{"formula": "an extra Cl atom in amorphous TiN", "case": "mean over cells, without zero-point energy", "xc": "RPBE on rescaled r2SCAN geometries", "remark": "not checked against measurements; the glass itself settled at a site, which makes this unsure; a most stable site has a host atom moved to another place, and a lower one may have been missed; one hop may have a higher saddle; an unconverged hop may be higher; a site's energy may be too low, if the glass itself settled; the chain of hops may not join up in DFT; for H in metallic glasses such barriers are mostly above the measured ones; a learned potential made the glass", "E_a for diffusion [eV]": 3.81}
{"formula": "additional F atom in a-W2C", "case": "single cell, highest saddle point on the lowest-barrier percolation path, W neighbors at 2.05, 2.05 and 2.06 Å, no ZPE correction", "xc": "PBEsol on rescaled r2SCAN geometries", "remark": "not checked against measurements; a most stable site has a host atom moved to another place, and a lower one may have been missed; an unconverged hop may be higher; for H in metallic glasses such barriers are mostly above the measured ones; a learned potential made the glass", "E_a for diffusion [eV]": 2.83}
{"formula": "additional Cl atom in a-TaC", "case": "averaged over structural models, ZPE neglected", "xc": "RPBE on rescaled r2SCAN geometries", "remark": "not checked against measurements; a site's energy may be too low, if the glass itself settled; a most stable site has a host atom moved to another place, and a lower one may have been missed; an unconverged hop may be higher; leaves out a cell with no converged saddle; for H in metallic glasses such barriers are mostly above the measured ones; a learned potential made the glass", "E_a for diffusion [eV]": 3.74}
{"formula": "an extra O atom in amorphous VN", "case": "begun with parallel moments, mean over cells, without zero-point energy", "xc": "PBEsol", "remark": "not checked against measurements; a most stable site has a host atom moved to another place, and a lower one may have been missed; the magnetic state may change with the impurity at a site; the glass itself settled at a site, which makes this unsure; leaves out a cell with no converged saddle; for H in metallic glasses such barriers are mostly above the measured ones; a learned potential made the glass", "E_a for diffusion [eV]": 2.77}
{"formula": "additional O atom in a-Ta50Si20N30", "case": "single cell, highest saddle point on the lowest-barrier percolation path, Ta neighbors at 2.02, 2.17 and 2.27 Å, no ZPE correction", "xc": "PBEsol on rescaled r2SCAN geometries", "remark": "not checked against measurements; a site's energy may be too low, if the glass itself settled; a most stable site has a host atom moved to another place, and a lower one may have been missed; for H in metallic glasses such barriers are mostly above the measured ones; a learned potential made the glass", "E_a for diffusion [eV]": 2.24}
{"formula": "additional O atom in a-WSi2", "case": "one cell, highest-energy saddle of the lowest-barrier percolating path, nearby atoms: Si 1.71 Å, Si 1.97 Å, W 2.24 Å, ZPE omitted", "xc": "RPBE on rescaled r2SCAN geometries", "remark": "not checked against measurements; the glass itself settled at a site, which makes this unsure; the glass itself settled at a saddle, which makes this unsure; for H in metallic glasses such barriers are mostly above the measured ones; a learned potential made the glass", "E_a for diffusion [eV]": 2.03}
{"formula": "an extra Br atom in amorphous Ru50Ta50", "case": "in one cell, at the highest saddle of the easiest endless path, with nearby atoms Ru 2.36, Ru 2.42, Ta 2.54, Ta 2.54, Ta 2.61, Ta 2.64 Å away, without zero-point energy", "xc": "PBEsol on rescaled r2SCAN geometries", "remark": "not checked against measurements; a site's energy may be too low, if the glass itself settled; for H in metallic glasses such barriers are mostly above the measured ones; a learned potential made the glass", "E_a for diffusion [eV]": 2.88}
{"formula": "additional C atom in a-Ta50Si20N30", "case": "in one cell, at the highest saddle of the easiest endless path, with nearby atoms Si 1.89, Si 1.90, Ta 2.12, Ta 2.17, Ta 2.34 Å away, without zero-point energy", "xc": "RPBE on rescaled r2SCAN geometries", "remark": "not checked against measurements; a most stable site has a host atom moved to another place, and a lower one may have been missed; for H in metallic glasses such barriers are mostly above the measured ones; a learned potential made the glass", "E_a for diffusion [eV]": 2.27}
{"formula": "additional O atom in a-Zr41Si11N48", "case": "one cell, highest-energy saddle of the lowest-barrier percolating path, nearby atoms: Zr 2.04 Å, Zr 2.06 Å, Si 2.36 Å, ZPE omitted", "xc": "PBEsol on rescaled r2SCAN geometries", "remark": "not checked against measurements; a most stable site has a host atom moved to another place, and a lower one may have been missed; for H in metallic glasses such barriers are mostly above the measured ones; a learned potential made the glass", "E_a for diffusion [eV]": 2.22}
{"formula": "additional Cl atom in a-Ta4N5", "case": "averaged over structural models, ZPE neglected", "xc": "PBEsol on rescaled r2SCAN geometries", "remark": "not checked against measurements; a most stable site has a host atom moved to another place, and a lower one may have been missed; an unconverged hop may be higher; leaves out a cell with no converged saddle; for H in metallic glasses such barriers are mostly above the measured ones; a learned potential made the glass", "E_a for diffusion [eV]": 3.95}
{"formula": "additional C atom in a-TaC", "case": "averaged over structural models, ZPE neglected", "xc": "RPBE on rescaled r2SCAN geometries", "remark": "not checked against measurements; the glass itself settled at a site, which makes this unsure; a cell of the glass isn't fully settled; the settled glass's own saddles weren't calculated, which makes the barrier unsure; a most stable site has a host atom moved to another place, and a lower one may have been missed; the chain of hops may not join up in DFT; exchange with the host's own atoms wasn't searched, and may be easier; for H in metallic glasses such barriers are mostly above the measured ones; a learned potential made the glass", "E_a for diffusion [eV]": 2.96}
{"formula": "additional Cl atom in a-W64B20N16", "case": "in one cell, at the highest saddle of the easiest endless path, with nearby atoms W 2.22, W 2.27, W 2.31, W 2.44, N 2.53, N 2.55, W 2.57 Å away, without zero-point energy", "xc": "PBEsol on rescaled r2SCAN geometries", "remark": "not checked against measurements; a most stable site has a host atom moved to another place, and a lower one may have been missed; an unconverged hop may be higher; for H in metallic glasses such barriers are mostly above the measured ones; a learned potential made the glass", "E_a for diffusion [eV]": 4.86}